DFT results

Compound; Symmetry; System; Functional; Conduction band minimum below the vacuum level [eV]; lab value
NaAuS4O14 (010) surface; P2_1/c; top layer O, then O, S and 2 O, from the bulk band edges; DFT (r2SCAN); 6.90; -
Ba5V3O12F; P63/m; (0001) surface, ending in half a plane of Ba over 3 O, from the bulk band edges; hybrid DFT (HSE06); 0.74; -
La2FeAlO6 (10-14) surface; R-3; top layer 2 O, then La2FeAlO2, from the bulk band edges; r²SCAN+U; 3.58; -
Y3MoO7; C2221; (110) surface, ending in half a plane of O over 2 O, 2 Y, 2 Y, 2 O, 2 O and 3 O, from the bulk band edges; r²SCAN+U; 4.21; -
GeSe2 (100) surface; Ibam; top layer Se, then Ge, from the bulk band edges; hybrid DFT (HSE06); 4.54; -
BaZrO3; I4/mcm; (100) surface, ending in O over BaZrO, from the bulk band edges; hybrid DFT (HSE06); 2.26; -
Cu4NiSi2S7; P1; (-111) surface, ending in S over Ni, from the bulk band edges; hybrid DFT (HSE06); 4.64; -
SnIr2S5; P2/m; (001) surface, ending in S over Sn, from the bulk band edges; r²SCAN+rVV10; 5.17; -
CaWF5 (10-2) surface; C2/c; top layer F, then CaWF3, from the bulk band edges; hybrid DFT (HSE06); 1.39; -
Li2NbF6 (10-10) surface; P-31m; top layer LiF2, then NbF2, from the bulk band edges; DFT (r2SCAN); 3.16; -
ZnPtF6 (11-26) surface; R-3; top layer 2 F (out of 3 F), then F (out of 3 F) and ZnPt, from the bulk band edges; hybrid DFT (HSE06); 6.20; -
GeSi3 (001) surface; P-4m2; top layer Si, then Si and Si, from the bulk band edges; DFT (r2SCAN); 4.43; -
CaZn7O8 (11-20) surface; P3m1; top layer CaZn3O4, then O, from the bulk band edges; DFT (r2SCAN); 3.55; -
ZnGaON; Pca21; (010) surface, ending in ZnO over GaN, from the bulk band edges; hybrid DFT (HSE06); 3.56; -
Li7NbO6; R3; (11-26) surface, ending in 2 O over Li4NbO, from the bulk band edges; DFT (r2SCAN); 1.10; -
AgMg2GaSe4 (101) surface; I-42m; top layer a half-occupied layer of Ag, then Se, from the bulk band edges; hybrid DFT (HSE06); 3.80; -
MnCr2O4 (100) surface; Fd-3m; top layer a half-occupied layer of Mn, then 2 O, from the bulk band edges; r²SCAN+U; 2.09; -
Al2MoO6 (110) surface; P4_2/mnm; top layer O (out of 3 O), then 2 O (out of 3 O) and Al4Mo2O6, from the bulk band edges; DFT (r2SCAN); 6.48; -
Ag3PO4 (211) surface; P-43n; top layer 2 O, then Ag, from the bulk band edges; DFT (r2SCAN); 5.83; -
BaCaSn2O6 (100) surface; Pmn2_1; top layer O, then O and 2 Sn, from the bulk band edges; DFT (r2SCAN); 3.86; -
GdO2 (001) surface; C2/m; top layer O, then Gd, from the bulk band edges; hybrid DFT (HSE06); 1.01; -
KVO2(SO4)·3H2O; P21; (100) surface, ending in O over H, 2 O and S, from the bulk band edges; DFT (r2SCAN); 4.64; -
Fe2(SeO4)3 (10-1) surface; P2_1/c; top layer 3 O, then O, Se and O, from the bulk band edges; r²SCAN+U; 7.37; -
Ga2Si2O7 (001) surface; P2_1/c; top layer a half-occupied layer of O, then GaO, from the bulk band edges; hybrid DFT (HSE06); 4.29; -
V2O3(OH)2; C2/m; (001) surface, ending in H over O, from the bulk band edges; hybrid DFT (HSE06); 3.39; -
Rb2In3 (110) surface; I4/mmm; top layer a half-occupied layer of Rb, then In, from the bulk band edges; hybrid DFT (HSE06); 2.18; -
LaRhS3 (100) surface; Pnma; top layer a half-occupied layer of S, then La, from the bulk band edges; hybrid DFT (HSE06); 4.44; -
anatase (TiO2); -; (101) facet, top layer O, then Ti, from the bulk band edges; DFT (r2SCAN); 5.06; TiO2 (anatase, I41/amd): electron affinity 3.9 eV
GeSbTe3; R-3; (10-14) surface, ending in Te over Te, Sb and Ge, from the bulk band edges; r²SCAN+rVV10; 4.45; -
Sc2Ti2O7 (010) surface; C2/m; top layer Sc, then 2 O, from the bulk band edges; hybrid DFT (HSE06); 2.34; -
rutile-type CaCl2 (110) surface; -; top layer Cl, then Ca2Cl2, from the bulk band edges; hybrid DFT (HSE06); 1.94; -
Ba5Bi3O (001) surface; I4/mcm; top layer 0.5 Ba (out of 2 Ba), then BaBi2, from the bulk band edges; hybrid DFT (HSE06); 1.77; -